formula, space group, case, functional, remark, result
Sn3SeS3, P21/m, -, r²SCAN + spin-orbit coupling, "The undoped crystal's own electrons and holes change the coefficient by 10 μV/K or more up to 10¹⁹ per cm³ at 300 K, up to 10²⁰ at 600 K and up to 10²⁰ at 900 K, and the second set's often at heavier doping and lower temperature too. Those values, of which some even have their sign reversed, hang on the overlap, and on giving electrons and holes the same relaxation time. r2SCAN can close a real gap. HSE06 gives these bands a gap of 0.20 eV", "undoped Seebeck coefficient (third, 300 K) -177 μV/K; undoped Seebeck coefficient (third, 600 K) -289 μV/K; undoped Seebeck coefficient (third, 900 K) -291 μV/K"
Bi4CaO9, P2/c, electron carriers, HSE06 + spin-orbit coupling, -, Seebeck coefficient at 900 K (doping 1e+18 per cm³) -694 μV/K; Seebeck coefficient at 900 K (doping 1e+19 per cm³) -496 μV/K; Seebeck coefficient at 900 K (doping 1e+20 per cm³) -302 μV/K; Seebeck coefficient at 900 K (doping 1e+21 per cm³) -130 μV/K